Computed values

| formula | symmetry | system | method | remark | γ_surf [J m⁻²] |
|---|---|---|---|---|---|
| CaMnAsH | No. 129 | (100) facet, film 7.6 angstroms in thickness | DFT-LDA | doubtful: it includes the strain energy of another functional's geometry | 1.43 |